Relaxed structures from a DFT study of these cases:
- an N dangling bond (backed by two Si) with O in place of the N near the interface of Si2N2O on Si(001)
- an N dangling bond (backed by two Si) near the interface of Si2N2O on Si(001)

They can include metastable forms and reference structures, such as a clean host or a free molecule. Learned potentials proposed many of the starting structures, and made any amorphous part.

A periodic cell (H7N49O26Si161), relaxed in r2SCAN:
243
Lattice="11.5491 0 0 0 11.5491 0 -0.0578 0.2343 28.0609" pbc="T T T"
O 7.356 7.468 0.129
N 11.32 0.218 0.158
N 3.501 3.328 0.354
Si 9.496 3.91 0.718
Si 6.538 11.484 0.672
Si 1.376 0.328 0.884
Si 5.101 3.701 0.91
Si 5.883 7.629 0.874
Si 1.362 7.762 0.91
Si 9.699 0.095 0.982
Si 10.477 7.806 0.997
Si 2.075 4.019 1.136
Si 1.897 9.805 2.035
Si 5.817 1.813 2.098
Si 9.622 5.867 2.079
Si 5.959 9.645 2.099
Si 9.53 2.061 2.248
Si 5.581 5.706 2.187
Si 9.755 9.674 2.253
Si 1.669 2.081 2.405
Si 1.921 5.975 2.366
Si 7.643 5.811 3.445
Si 3.896 9.758 3.377
Si 3.807 1.917 3.477
Si 7.626 1.989 3.586
Si 11.473 5.773 3.599
Si 7.784 9.617 3.57
Si 0.092 9.748 3.615
Si 11.362 2.041 3.741
Si 3.824 5.924 3.692
Si 3.829 0.047 4.882
Si 3.831 3.877 4.868
Si 7.671 3.935 4.895
Si 7.681 7.702 4.912
Si 11.534 7.765 4.916
Si 3.866 7.895 4.913
Si 7.698 11.582 4.909
Si 11.512 0.075 5.012
Si 11.476 3.945 5.049
Si 5.743 3.935 6.248
Si 1.927 0.073 6.294
Si 5.757 0.061 6.254
Si 1.928 3.893 6.271
Si 9.541 3.934 6.337
Si 9.604 7.749 6.296
Si 1.925 7.785 6.271
Si 5.768 7.802 6.299
Si 9.578 11.596 6.333
Si 5.762 2.009 7.609
Si 1.94 5.827 7.611
Si 5.735 5.84 7.636
Si 1.923 1.997 7.653
Si 9.581 1.995 7.667
Si 9.587 5.839 7.689
Si 1.9 9.699 7.655
Si 5.763 9.724 7.663
Si 9.577 9.676 7.684
Si -0.019 2 8.997
Si 3.848 2.023 8.995
Si 7.657 2.006 9.015
Si 0.012 5.801 8.982
Si 3.824 5.818 9.014
Si 7.65 5.834 9.028
Si -0.018 9.692 9.02
Si 3.831 9.715 9.021
Si 7.658 9.721 9.055
Si 0.007 7.722 10.321
Si 3.827 7.755 10.333
Si -0.016 0.094 10.365
Si 3.839 0.127 10.368
Si 7.661 0.119 10.41
Si -0.003 3.9 10.399
Si 3.82 3.905 10.418
Si 7.663 3.903 10.414
Si 7.645 7.764 10.36
Si 9.616 7.729 11.636
Si 9.616 0.107 11.73
Si 1.915 0.165 11.725
Si 5.722 7.726 11.711
Si 1.919 7.759 11.695
Si 5.729 0.128 11.776
Si 1.896 3.9 11.816
Si 5.737 3.883 11.794
Si 9.615 3.895 11.765
Si 9.628 9.655 12.948
Si 1.908 9.743 12.956
Si 5.698 9.677 12.991
Si 5.75 5.816 13.12
Si 1.925 5.873 13.117
Si 9.578 5.861 13.06
Si 9.66 1.984 13.181
Si 1.892 1.999 13.264
Si 5.724 2.013 13.259
Si 7.672 9.542 14.208
Si 3.775 9.699 14.343
Si 0.002 9.826 14.282
Si 11.496 5.993 14.393
Si 7.737 1.943 14.532
Si 3.854 5.803 14.513
Si 7.682 5.778 14.473
Si -0.029 2.043 14.695
Si 3.792 1.99 14.712
Si 7.665 11.37 15.594
Si 3.781 7.804 15.724
Si 7.603 7.75 15.739
Si -0.017 7.998 15.67
Si 7.827 3.893 15.91
Si 0.004 4.193 15.855
Si 3.799 11.445 15.912
Si 11.441 11.495 15.943
Si 3.809 4.007 16.093
Si 9.562 8.221 16.913
Si 5.85 10.694 16.892
Si 1.859 7.869 17.085
Si 5.654 8.177 17.069
Si 5.901 3.679 17.231
Si 9.37 11.124 17.169
Si 9.743 4.423 17.332
Si 1.801 4.648 17.334
Si 1.829 11.107 17.259
O 9.29 1.013 18.005
N 1.69 6.308 18.036
N 1.914 9.448 17.983
N 9.107 9.593 18.053
N 6.091 2.201 18.263
H 10.081 3.351 18.292
O 5.321 7.273 18.443
O 1.491 3.509 18.497
Si 9.775 6.587 18.476
N 1.927 0.66 18.608
N 6.313 4.701 18.631
Si 6.159 0.502 18.717
N 8.263 7.158 19.1
Si 1.724 2.207 19.423
Si 5.502 5.98 19.435
Si 8.851 1.46 19.49
Si 6.646 3.269 19.51
Si 8.303 8.855 19.478
N 4.858 11.217 19.59
Si 3.317 0.348 19.709
Si 1.12 6.564 19.691
N 11.027 7.061 19.654
Si 1.668 9.457 19.688
N 7.497 0.479 19.873
H 7.914 6.681 19.927
O 6.817 9.393 19.925
N 3.372 2.054 19.963
N 8.244 3.018 19.977
N 4.104 5.136 19.997
O 0.091 9.669 20.029
N 2.121 7.915 20.347
O 10.119 1.156 20.453
N 2.535 10.628 20.61
Si 4.117 3.413 20.663
Si 10.85 8.424 20.726
Si 5.507 10.018 20.732
O 5.71 3.122 20.846
N 1.336 5.318 20.79
O 6.261 6.47 20.847
N 0.801 2.486 20.939
N 9.234 8.809 20.941
Si 2.998 5.471 21.246
N 4.752 8.6 21.452
Si 7.482 0.328 21.588
Si 10.843 2.055 21.598
Si 8.431 3.257 21.695
O 10.043 3.484 21.8
Si 1.335 3.901 21.785
Si 3.093 8.132 21.816
N 3.052 3.875 21.875
N 6.017 11.123 21.981
Si 5.932 7.471 22.121
H 7.693 4.427 22.154
O -0.027 8.227 22.197
Si 2.424 10.777 22.284
N 8.666 10.945 22.36
N 8.035 1.754 22.487
N 3.068 6.581 22.518
Si 8.639 9.259 22.482
O 7.201 8.413 22.61
O 3.608 11.735 22.729
O 1.072 11.424 22.836
N 2.597 9.258 22.994
Si 5.133 0.318 23.217
N 10.74 1.4 23.217
Si 9.12 0.696 23.414
N 5.164 2.034 23.373
H 6.047 2.522 23.441
N 0.8 4.257 23.435
N 5.396 6.423 23.481
Si 11.081 8.077 23.75
Si 0.809 1.081 23.89
O 7.946 6.135 23.87
N 10.533 6.495 23.927
N 9.663 9.076 23.922
N 2.195 2.127 23.956
Si 3.784 5.985 23.995
Si 3.87 2.604 24.292
N 3.501 4.319 24.437
Si 11.309 5.097 24.42
Si 6.533 5.992 24.629
Si 2.191 9.367 24.649
Si 1.891 3.683 24.667
Si 9.209 5.961 24.826
N 5.423 11.359 24.808
N 0.862 8.23 24.851
H 1.78 10.707 24.937
N 8.501 11.562 24.913
N 9.856 4.361 25.012
H 5.421 10.387 25.083
O 6.58 4.478 25.212
Si 9.171 10.023 25.285
N 3.202 6.797 25.405
O 0.566 0.72 25.455
O 6.427 7.096 25.823
O 3.434 9.31 25.758
N 0.665 5.534 25.868
Si 1.502 6.989 25.872
N 4.122 2.067 25.961
Si 5.414 0.967 26.068
N 6.855 1.959 26.147
O 8.062 9.198 26.152
N 9.786 1.739 26.316
N 1.633 3.244 26.332
O 8.923 6.696 26.25
O 10.409 10.483 26.253
Si 8.248 0.984 26.371
Si 9.753 3.435 26.441
Si 10.967 0.47 26.533
Si 6.874 3.628 26.593
Si 7.697 7.704 26.63
Si 3.542 7.951 26.656
Si 2.939 2.429 27.139
Si 0.794 4.423 27.254
N 8.365 3.884 27.368
N 1.98 7.664 27.395
O 5.448 11.649 27.456
O 5.771 4.246 27.561
H 10.021 8.19 27.645
N 10.785 3.982 27.689
O 4.707 8.026 27.741
O 2.401 1.01 27.782
N 8.139 0.289 28.005

A periodic cell (H7N49O26Si161, charge +1, net moment 1 μB), relaxed in r2SCAN:
243
Lattice="11.5491 0 0 0 11.5491 0 -0.0578 0.2343 28.0609" pbc="T T T"
O 7.357 7.47 0.13
N 11.32 0.219 0.16
N 3.499 3.329 0.357
Si 9.496 3.911 0.713
Si 6.541 11.485 0.669
Si 1.375 0.329 0.882
Si 5.098 3.7 0.911
Si 5.885 7.629 0.87
Si 1.363 7.762 0.907
Si 9.701 0.097 0.98
Si 10.476 7.808 0.997
Si 2.073 4.022 1.132
Si 1.897 9.805 2.04
Si 5.815 1.813 2.106
Si 9.623 5.868 2.083
Si 5.958 9.646 2.102
Si 5.585 5.706 2.191
Si 9.53 2.065 2.251
Si 9.756 9.674 2.256
Si 1.672 2.085 2.409
Si 1.922 5.976 2.368
Si 7.644 5.811 3.446
Si 3.896 9.759 3.377
Si 3.807 1.913 3.482
Si 7.627 1.988 3.588
Si 11.473 5.775 3.599
Si 7.784 9.62 3.569
Si 0.094 9.749 3.617
Si 11.363 2.04 3.742
Si 3.826 5.924 3.691
Si 3.831 0.045 4.888
Si 3.831 3.878 4.874
Si 7.67 3.937 4.9
Si 7.683 7.702 4.913
Si 11.534 7.765 4.92
Si 3.866 7.895 4.915
Si 7.699 11.581 4.914
Si 11.515 0.076 5.017
Si 11.478 3.948 5.053
Si 1.929 0.073 6.298
Si 5.759 0.062 6.258
Si 1.929 3.892 6.276
Si 5.744 3.933 6.252
Si 9.542 3.933 6.338
Si 1.925 7.786 6.272
Si 5.769 7.803 6.297
Si 9.604 7.751 6.297
Si 9.579 11.596 6.336
Si 5.761 2.008 7.615
Si 1.939 5.829 7.615
Si 5.736 5.842 7.637
Si 1.923 1.994 7.658
Si 9.582 1.994 7.671
Si 9.588 5.842 7.689
Si 1.902 9.698 7.658
Si 5.764 9.723 7.664
Si 9.578 9.676 7.686
Si -0.018 2.001 8.999
Si 3.85 2.022 8.999
Si 7.658 2.007 9.018
Si 0.011 5.8 8.982
Si 3.826 5.817 9.015
Si 7.651 5.832 9.027
Si -0.018 9.692 9.02
Si 3.833 9.716 9.021
Si 7.66 9.721 9.055
Si 0.007 7.724 10.319
Si 3.829 7.756 10.332
Si -0.015 0.093 10.364
Si 3.839 0.123 10.368
Si 7.662 0.117 10.41
Si -0.004 3.9 10.397
Si 3.819 3.905 10.418
Si 7.663 3.904 10.415
Si 7.648 7.765 10.357
Si 9.617 7.726 11.636
Si 9.617 0.107 11.73
Si 1.915 0.167 11.724
Si 5.725 7.723 11.711
Si 1.919 7.759 11.692
Si 5.731 0.128 11.777
Si 1.896 3.9 11.814
Si 5.736 3.882 11.794
Si 9.616 3.894 11.763
Si 1.907 9.743 12.949
Si 9.627 9.654 12.945
Si 5.7 9.676 12.989
Si 5.752 5.815 13.118
Si 1.925 5.872 13.113
Si 9.577 5.859 13.059
Si 9.658 1.985 13.178
Si 1.892 2 13.26
Si 5.722 2.01 13.256
Si 7.675 9.538 14.212
Si 3.772 9.698 14.34
Si 0.005 9.827 14.281
Si 11.497 5.992 14.391
Si 7.737 1.942 14.531
Si 3.852 5.803 14.511
Si 7.683 5.774 14.474
Si -0.029 2.045 14.694
Si 3.79 1.992 14.711
Si 7.66 11.37 15.59
Si 7.6 7.745 15.74
Si 3.779 7.804 15.72
Si -0.022 7.998 15.666
Si 7.825 3.891 15.91
Si 0.002 4.193 15.853
Si 3.799 11.446 15.906
Si 11.438 11.499 15.936
Si 3.808 4.008 16.089
Si 9.561 8.22 16.914
Si 5.847 10.693 16.893
Si 1.856 7.868 17.088
Si 5.649 8.174 17.071
Si 5.898 3.677 17.234
Si 9.367 11.123 17.172
Si 9.742 4.423 17.333
Si 1.8 4.65 17.337
Si 1.824 11.107 17.262
O 9.287 1.012 18.001
N 1.689 6.311 18.034
N 1.909 9.448 17.979
N 9.104 9.592 18.048
N 6.091 2.2 18.261
H 10.087 3.35 18.289
O 5.318 7.27 18.439
O 1.492 3.509 18.493
Si 9.775 6.586 18.48
N 1.926 0.66 18.604
N 6.312 4.7 18.629
Si 6.159 0.502 18.719
N 8.26 7.158 19.096
Si 1.724 2.207 19.423
Si 5.501 5.978 19.436
Si 8.851 1.46 19.489
Si 6.647 3.268 19.51
Si 8.301 8.854 19.48
N 4.857 11.215 19.586
Si 3.317 0.347 19.709
Si 1.12 6.564 19.695
N 11.027 7.06 19.653
Si 1.666 9.458 19.69
N 7.498 0.478 19.87
H 7.908 6.68 19.921
O 6.814 9.393 19.918
N 3.372 2.053 19.959
N 8.246 3.018 19.974
N 4.104 5.133 19.995
O 0.087 9.668 20.022
N 2.12 7.916 20.346
O 10.121 1.154 20.448
N 2.533 10.629 20.607
Si 4.117 3.411 20.663
Si 10.849 8.425 20.726
Si 5.506 10.016 20.732
O 5.71 3.12 20.844
N 1.337 5.316 20.788
O 6.262 6.47 20.845
N 0.802 2.485 20.937
N 9.232 8.809 20.94
Si 2.999 5.469 21.247
N 4.752 8.599 21.449
Si 7.482 0.328 21.587
Si 10.843 2.053 21.596
Si 8.433 3.258 21.694
O 10.045 3.483 21.796
Si 1.335 3.899 21.785
Si 3.094 8.131 21.817
N 3.052 3.873 21.874
N 6.017 11.123 21.978
Si 5.932 7.469 22.121
H 7.693 4.428 22.15
O -0.027 8.229 22.196
Si 2.425 10.777 22.284
N 8.666 10.944 22.359
N 8.037 1.754 22.483
N 3.067 6.58 22.517
Si 8.637 9.259 22.483
O 7.2 8.414 22.609
O 3.609 11.736 22.724
O 1.072 11.423 22.835
N 2.598 9.258 22.993
Si 5.133 0.318 23.215
N 10.741 1.399 23.215
Si 9.121 0.695 23.412
N 5.166 2.033 23.373
H 6.049 2.523 23.436
N 0.8 4.256 23.435
N 5.396 6.423 23.48
Si 11.082 8.078 23.75
Si 0.81 1.08 23.889
O 7.945 6.136 23.872
N 10.534 6.496 23.926
N 9.663 9.076 23.923
N 2.196 2.126 23.956
Si 3.784 5.984 23.995
Si 3.872 2.605 24.29
N 3.501 4.319 24.437
Si 11.309 5.098 24.418
Si 6.532 5.994 24.63
Si 2.192 9.368 24.649
Si 1.892 3.682 24.664
Si 9.209 5.964 24.826
N 5.423 11.358 24.807
N 0.863 8.232 24.85
H 1.784 10.709 24.937
N 8.504 11.562 24.913
N 9.855 4.362 25.013
H 5.422 10.386 25.082
O 6.577 4.48 25.216
Si 9.172 10.023 25.286
N 3.201 6.796 25.406
O 0.566 0.721 25.455
O 6.425 7.098 25.825
O 3.435 9.309 25.759
N 0.662 5.537 25.868
Si 1.501 6.991 25.87
N 4.123 2.068 25.961
Si 5.414 0.967 26.065
N 6.856 1.959 26.149
O 8.062 9.201 26.156
N 9.787 1.74 26.32
N 1.633 3.246 26.332
O 8.924 6.698 26.251
O 10.407 10.484 26.258
Si 8.25 0.985 26.366
Si 9.754 3.437 26.44
Si 10.967 0.471 26.53
Si 6.874 3.628 26.592
Si 7.697 7.705 26.628
Si 3.543 7.95 26.655
Si 2.939 2.431 27.135
Si 0.793 4.425 27.249
N 8.365 3.885 27.369
N 1.98 7.664 27.395
O 5.449 11.652 27.458
O 5.773 4.24 27.567
H 10.018 8.19 27.647
N 10.786 3.982 27.691
O 4.704 8.024 27.746
O 2.403 1.014 27.788
N 8.141 0.291 28.009

A periodic cell (H7N49O26Si161), relaxed in HSE06:
243
Lattice="11.5491 0 0 0 11.5491 0 -0.0578 0.2343 28.0609" pbc="T T T"
O 7.343 7.481 0.12
N 11.322 0.214 0.153
N 3.507 3.32 0.363
Si 9.509 3.908 0.726
Si 6.546 11.498 0.674
Si 1.375 0.325 0.882
Si 5.102 3.695 0.929
Si 5.875 7.633 0.867
Si 1.358 7.755 0.91
Si 9.704 0.099 0.976
Si 10.474 7.803 1.015
Si 2.082 4.013 1.138
Si 1.89 9.802 2.036
Si 5.822 1.812 2.116
Si 9.624 5.863 2.094
Si 5.958 9.652 2.095
Si 5.58 5.71 2.191
Si 9.537 2.058 2.252
Si 9.755 9.68 2.257
Si 1.672 2.077 2.406
Si 1.922 5.971 2.367
Si 3.893 9.76 3.375
Si 3.808 1.913 3.482
Si 7.641 5.812 3.45
Si 7.634 1.991 3.595
Si 11.476 5.771 3.604
Si 7.781 9.619 3.569
Si 0.092 9.747 3.618
Si 11.366 2.04 3.746
Si 3.824 5.927 3.696
Si 3.827 0.045 4.886
Si 3.832 3.877 4.868
Si 7.673 3.937 4.901
Si 7.681 7.704 4.913
Si 11.533 7.764 4.917
Si 3.864 7.899 4.913
Si 7.699 11.581 4.912
Si 11.514 0.074 5.015
Si 11.479 3.944 5.054
Si 5.742 3.935 6.25
Si 1.927 0.072 6.298
Si 5.757 0.061 6.256
Si 1.931 3.893 6.274
Si 9.543 3.936 6.341
Si 9.603 7.749 6.297
Si 1.924 7.787 6.272
Si 5.767 7.803 6.299
Si 9.579 11.595 6.335
Si 5.761 2.009 7.611
Si 1.94 5.828 7.612
Si 5.734 5.841 7.636
Si 1.923 1.996 7.655
Si 9.581 1.994 7.668
Si 9.587 5.841 7.691
Si 1.899 9.699 7.657
Si 5.762 9.724 7.664
Si 9.577 9.675 7.685
Si -0.019 2.001 8.998
Si 3.848 2.023 8.996
Si 7.656 2.006 9.016
Si 0.012 5.801 8.982
Si 3.823 5.818 9.015
Si 7.649 5.834 9.028
Si -0.019 9.692 9.021
Si 3.83 9.716 9.021
Si 7.658 9.722 9.055
Si 0.006 7.722 10.321
Si 3.826 7.756 10.332
Si -0.017 0.094 10.365
Si 3.838 0.127 10.368
Si 7.66 0.119 10.41
Si -0.004 3.9 10.399
Si 3.818 3.906 10.418
Si 7.662 3.903 10.414
Si 7.644 7.765 10.359
Si 9.615 7.729 11.635
Si 9.615 0.107 11.729
Si 1.913 0.165 11.724
Si 5.72 7.729 11.709
Si 1.918 7.759 11.694
Si 5.728 0.13 11.776
Si 1.895 3.899 11.817
Si 5.734 3.884 11.793
Si 9.613 3.895 11.764
Si 9.628 9.655 12.947
Si 1.908 9.742 12.954
Si 5.696 9.678 12.99
Si 5.747 5.82 13.115
Si 1.923 5.873 13.116
Si 9.577 5.862 13.059
Si 9.658 1.983 13.18
Si 1.889 1.998 13.263
Si 5.72 2.013 13.257
Si 7.671 9.545 14.204
Si 3.773 9.697 14.342
Si 0.002 9.827 14.28
Si 11.494 5.995 14.392
Si 7.734 1.946 14.528
Si 3.852 5.803 14.51
Si 7.677 5.784 14.467
Si 3.789 1.987 14.71
Si 11.517 2.041 14.694
Si 7.661 11.37 15.59
Si 3.776 7.804 15.725
Si 7.601 7.755 15.733
Si -0.02 8.001 15.67
Si 7.817 3.899 15.901
Si -0.001 4.194 15.853
Si 3.795 11.441 15.911
Si 11.44 11.492 15.943
Si 3.806 4.005 16.086
Si 9.556 8.229 16.911
Si 5.848 10.689 16.89
Si 1.854 7.866 17.088
Si 5.654 8.173 17.063
Si 5.897 3.673 17.231
Si 9.366 11.124 17.165
Si 9.73 4.436 17.317
Si 1.798 4.645 17.332
Si 1.829 11.101 17.266
O 9.289 1.006 18.009
N 1.687 6.305 18.034
N 1.912 9.444 17.987
N 9.106 9.597 18.047
N 6.088 2.196 18.26
H 10.048 3.363 18.28
O 5.329 7.259 18.43
O 1.496 3.497 18.486
Si 9.774 6.597 18.47
N 1.934 0.654 18.614
N 6.308 4.689 18.63
Si 6.158 0.499 18.717
N 8.265 7.167 19.097
Si 1.728 2.204 19.424
Si 5.502 5.973 19.43
Si 8.846 1.456 19.49
Si 6.642 3.259 19.508
Si 8.307 8.862 19.473
N 11.028 7.059 19.648
N 4.86 11.217 19.589
Si 3.319 0.344 19.711
Si 1.12 6.561 19.688
Si 1.674 9.452 19.692
N 7.492 0.481 19.873
H 7.904 6.69 19.916
O 6.822 9.403 19.924
N 3.37 2.05 19.968
N 8.242 3.014 19.971
N 4.105 5.128 19.993
O 0.102 9.662 20.04
N 2.125 7.908 20.345
O 10.115 1.158 20.451
N 2.548 10.619 20.615
Si 4.116 3.413 20.659
Si 10.853 8.417 20.722
Si 5.512 10.024 20.734
O 5.707 3.118 20.842
N 1.341 5.315 20.787
O 6.254 6.469 20.84
N 0.8 2.488 20.934
N 9.239 8.818 20.933
Si 2.999 5.472 21.241
N 4.758 8.606 21.451
Si 7.482 0.328 21.587
Si 10.841 2.055 21.593
Si 8.432 3.249 21.687
O 10.041 3.48 21.793
Si 1.338 3.898 21.786
Si 3.1 8.134 21.809
N 3.054 3.877 21.873
N 6.016 11.129 21.984
H 7.693 4.417 22.146
Si 5.932 7.469 22.116
O -0.04 8.205 22.195
Si 2.43 10.773 22.29
N 8.661 10.943 22.361
N 8.04 1.75 22.481
N 3.085 6.582 22.508
Si 8.64 9.258 22.474
O 7.208 8.404 22.596
O 1.084 11.435 22.831
O 3.613 11.721 22.752
N 2.59 9.249 22.99
Si 5.137 0.319 23.227
N 10.743 1.396 23.207
Si 9.125 0.694 23.407
N 5.162 2.033 23.382
H 6.041 2.526 23.434
N 0.797 4.256 23.433
N 5.401 6.425 23.481
Si 11.074 8.069 23.748
Si 0.812 1.088 23.885
O 7.947 6.121 23.877
N 10.528 6.491 23.944
N 9.664 9.078 23.915
N 2.191 2.139 23.957
Si 3.788 5.987 23.989
Si 3.864 2.607 24.294
N 3.498 4.325 24.434
Si 11.307 5.092 24.421
Si 6.535 6.003 24.636
Si 2.178 9.352 24.644
Si 1.889 3.697 24.672
Si 9.205 5.955 24.838
N 0.856 8.215 24.845
N 5.437 11.368 24.817
H 1.744 10.688 24.924
N 8.514 11.571 24.912
N 9.86 4.362 25.025
H 5.402 10.401 25.103
O 6.579 4.502 25.246
Si 9.177 10.03 25.278
O 0.565 0.719 25.446
N 3.2 6.805 25.396
O 6.43 7.125 25.808
O 3.416 9.311 25.759
N 0.687 5.513 25.856
Si 1.503 6.981 25.864
N 4.124 2.074 25.961
Si 5.424 0.985 26.067
N 6.867 1.971 26.146
O 8.078 9.204 26.15
O 10.413 10.487 26.245
N 9.794 1.742 26.319
N 1.642 3.239 26.335
O 8.912 6.696 26.255
Si 8.257 0.991 26.371
Si 10.969 0.471 26.527
Si 9.761 3.436 26.452
Si 6.886 3.634 26.609
Si 7.697 7.716 26.626
Si 3.531 7.953 26.654
Si 2.944 2.428 27.143
Si 0.805 4.415 27.253
N 8.378 3.882 27.381
N 1.972 7.655 27.39
O 5.457 11.677 27.46
O 5.789 4.229 27.592
N 10.794 3.986 27.695
O 4.692 8.021 27.74
H 10.012 8.175 27.665
O 2.402 1.012 27.788
N 8.144 0.299 28.005

A periodic cell (H7N49O26Si161, charge +1, net moment 1 μB), relaxed in HSE06:
243
Lattice="11.5491 0 0 0 11.5491 0 -0.0578 0.2343 28.0609" pbc="T T T"
O 7.344 7.483 0.121
N 11.322 0.215 0.156
N 3.505 3.32 0.367
Si 9.509 3.911 0.722
Si 6.549 11.499 0.67
Si 1.374 0.326 0.881
Si 5.098 3.693 0.93
Si 5.875 7.634 0.864
Si 1.36 7.754 0.907
Si 9.706 0.1 0.974
Si 10.474 7.806 1.017
Si 2.08 4.015 1.135
Si 1.891 9.801 2.04
Si 5.82 1.81 2.124
Si 9.624 5.864 2.097
Si 5.957 9.652 2.098
Si 5.583 5.711 2.195
Si 9.538 2.062 2.255
Si 9.757 9.681 2.261
Si 1.675 2.08 2.41
Si 1.923 5.972 2.369
Si 3.894 9.761 3.375
Si 3.808 1.91 3.487
Si 7.642 5.811 3.452
Si 7.635 1.989 3.597
Si 11.476 5.774 3.605
Si 7.781 9.621 3.569
Si 0.094 9.749 3.62
Si 11.368 2.039 3.747
Si 3.825 5.926 3.696
Si 3.83 0.043 4.892
Si 3.832 3.877 4.874
Si 7.672 3.938 4.906
Si 7.683 7.704 4.914
Si 11.534 7.764 4.922
Si 3.864 7.9 4.916
Si 7.701 11.58 4.917
Si 11.517 0.074 5.021
Si 11.481 3.947 5.059
Si 1.93 0.072 6.302
Si 5.759 0.062 6.26
Si 1.932 3.891 6.279
Si 5.744 3.933 6.254
Si 9.543 3.934 6.342
Si 1.925 7.787 6.274
Si 5.769 7.804 6.298
Si 9.604 7.751 6.298
Si 9.58 11.595 6.338
Si 5.761 2.007 7.616
Si 1.94 5.83 7.615
Si 5.736 5.843 7.638
Si 1.924 1.994 7.661
Si 9.582 1.994 7.672
Si 9.588 5.843 7.692
Si 1.901 9.698 7.66
Si 5.764 9.723 7.665
Si 9.579 9.676 7.687
Si -0.018 2.001 9
Si 3.85 2.023 9
Si 7.658 2.007 9.018
Si 0.011 5.799 8.982
Si 3.826 5.817 9.016
Si 7.65 5.832 9.028
Si -0.018 9.692 9.021
Si 3.833 9.717 9.021
Si 7.66 9.722 9.055
Si 0.007 7.724 10.319
Si 3.827 7.758 10.331
Si -0.016 0.093 10.364
Si 3.838 0.123 10.368
Si 7.661 0.117 10.41
Si -0.005 3.9 10.398
Si 3.817 3.905 10.418
Si 7.662 3.904 10.415
Si 7.647 7.766 10.357
Si 9.617 7.726 11.634
Si 9.616 0.107 11.729
Si 1.914 0.167 11.723
Si 5.724 7.726 11.708
Si 1.918 7.758 11.691
Si 5.73 0.13 11.776
Si 1.894 3.9 11.814
Si 5.734 3.883 11.793
Si 9.615 3.894 11.763
Si 1.907 9.742 12.947
Si 9.628 9.654 12.943
Si 5.698 9.678 12.988
Si 5.748 5.819 13.113
Si 1.923 5.872 13.112
Si 9.576 5.86 13.057
Si 9.657 1.984 13.177
Si 1.889 1.999 13.259
Si 5.719 2.011 13.254
Si 7.675 9.54 14.206
Si 3.77 9.697 14.34
Si 0.005 9.828 14.279
Si 11.496 5.994 14.39
Si 7.734 1.946 14.528
Si 3.85 5.804 14.508
Si 7.678 5.78 14.466
Si -0.031 2.043 14.693
Si 3.787 1.988 14.709
Si 7.656 11.371 15.585
Si 3.774 7.804 15.72
Si 7.598 7.75 15.733
Si -0.025 8 15.666
Si 7.817 3.898 15.901
Si -0.003 4.194 15.85
Si 3.795 11.441 15.906
Si 11.438 11.496 15.937
Si 3.806 4.006 16.082
Si 9.555 8.229 16.912
Si 5.846 10.687 16.89
Si 1.851 7.866 17.091
Si 5.65 8.17 17.064
Si 5.895 3.671 17.233
Si 9.364 11.123 17.167
Si 9.73 4.436 17.318
Si 1.797 4.648 17.334
Si 1.825 11.1 17.269
O 9.284 1.004 18.005
N 1.685 6.307 18.031
N 1.907 9.443 17.982
N 9.103 9.596 18.041
N 6.089 2.196 18.256
H 10.053 3.36 18.276
O 5.326 7.256 18.425
O 1.497 3.496 18.481
Si 9.774 6.596 18.474
N 1.932 0.653 18.611
N 6.307 4.689 18.626
Si 6.157 0.5 18.718
N 8.263 7.167 19.091
Si 1.727 2.205 19.424
Si 5.5 5.972 19.43
Si 8.846 1.456 19.489
Si 6.642 3.259 19.507
Si 8.304 8.861 19.474
N 11.028 7.058 19.646
N 4.858 11.215 19.583
Si 3.318 0.343 19.711
Si 1.12 6.562 19.692
Si 1.672 9.452 19.693
N 7.492 0.48 19.87
H 7.899 6.69 19.91
O 6.819 9.402 19.916
N 3.37 2.049 19.962
N 8.244 3.014 19.967
N 4.104 5.126 19.991
O 0.098 9.66 20.032
N 2.124 7.909 20.343
O 10.117 1.156 20.445
N 2.546 10.62 20.613
Si 4.116 3.411 20.658
Si 10.851 8.418 20.722
Si 5.511 10.022 20.733
O 5.707 3.115 20.839
N 1.341 5.314 20.785
O 6.255 6.47 20.837
N 0.8 2.487 20.931
N 9.237 8.818 20.931
Si 3 5.469 21.241
N 4.757 8.604 21.448
Si 7.481 0.328 21.586
Si 10.841 2.053 21.591
Si 8.434 3.251 21.685
O 10.042 3.479 21.789
Si 1.337 3.896 21.785
Si 3.1 8.133 21.809
N 3.054 3.874 21.872
N 6.014 11.129 21.98
H 7.694 4.42 22.143
Si 5.931 7.468 22.115
O -0.041 8.207 22.194
Si 2.43 10.773 22.29
N 8.659 10.943 22.36
N 8.041 1.75 22.477
N 3.084 6.581 22.506
Si 8.638 9.258 22.475
O 7.207 8.404 22.595
O 3.613 11.721 22.749
O 1.083 11.434 22.83
N 2.59 9.249 22.989
Si 5.137 0.318 23.226
N 10.743 1.396 23.206
Si 9.126 0.695 23.404
N 5.163 2.032 23.382
H 6.041 2.527 23.43
N 0.796 4.255 23.431
N 5.401 6.425 23.481
Si 11.074 8.071 23.748
Si 0.812 1.087 23.883
O 7.946 6.123 23.879
N 10.528 6.493 23.945
N 9.664 9.079 23.916
N 2.191 2.139 23.957
Si 3.788 5.986 23.988
Si 3.864 2.607 24.291
N 3.498 4.324 24.434
Si 11.306 5.092 24.418
Si 6.534 6.005 24.637
Si 2.18 9.354 24.644
Si 1.889 3.696 24.671
Si 9.205 5.958 24.84
N 0.856 8.217 24.845
N 5.438 11.367 24.817
H 1.75 10.691 24.923
N 8.517 11.573 24.912
N 9.859 4.364 25.027
H 5.405 10.4 25.102
O 6.576 4.504 25.25
Si 9.178 10.03 25.278
O 0.564 0.718 25.446
N 3.2 6.805 25.396
O 6.428 7.126 25.811
O 3.416 9.312 25.761
N 0.688 5.513 25.854
Si 1.503 6.982 25.861
N 4.125 2.075 25.961
Si 5.425 0.986 26.064
N 6.868 1.971 26.148
O 8.077 9.207 26.153
N 9.795 1.744 26.325
N 1.641 3.239 26.336
O 8.912 6.699 26.258
O 10.41 10.487 26.252
Si 8.258 0.992 26.368
Si 10.969 0.471 26.525
Si 9.762 3.438 26.451
Si 6.886 3.635 26.608
Si 7.696 7.718 26.624
Si 3.532 7.953 26.652
Si 2.943 2.428 27.14
Si 0.804 4.416 27.249
N 8.379 3.883 27.383
N 1.971 7.653 27.391
O 5.458 11.681 27.462
O 5.792 4.224 27.6
N 10.795 3.988 27.697
O 4.688 8.019 27.746
H 10.009 8.176 27.668
O 2.404 1.014 27.794
N 8.146 0.3 28.01
